r²SCAN gives TiTaVC2 (R3m, no. 160) a V/N of 11.6 Å3/atom.